When Ruddlesden-Popper Sr2CoO4 is calculated with DFT-r2SCAN (remark: the magnetic order is undecided), the maximum local magnetic moment is 1.72 Bohr magnetons, the magnetization is 0.00 T and the magnitude of the spin polarization at the Fermi level is 0.00 %.
When an oxygen interstitial (O_{i}) in Fe2Pd (No. 227) is calculated with DFT-r2SCAN, the single-atom oxygen binding energy in the host is 0.16 eV, the volume occupied by a single inserted O atom is 12.1 Å³ and the Δμ_tot of the cell upon incorporation of a single O atom is 1.26 Bohr magnetons.
We ran r²SCANh on BaSnO2 (No. 57) and found that its net spin moment is 0.00 μB/atom.
We ran r²SCAN+rVV10 on Bi13O20 (No. 197) and found that its calculated density is 9.40 g/cm^3, its E_compound − E_competing phases is 25 meV/atom and its cohesive energy per atom is 4.04 eV atom⁻¹.